Crystal & Space group & Case & Functional & Valence band maximum below the vacuum level [eV] \\
\hline
Cs₂KInCl₆ (110) & Fm3̄m & 11.5 Å slab & PBEsol+D3(BJ) & 6.45 \\
Ag₂GeTe₃ (010) & Cc & 6.7 Å slab & PBEsol & 5.08 \\